{"compound": "GeHfO6Zn2", "space_group": "R3", "method": "PBE", "remark": "doubtful: it includes the strain energy of another functional's geometry", "enthalpy of mixing ΔH_mix from the R3c end members ZnHfO3 and ZnGeO3 [meV/atom]": -5.574}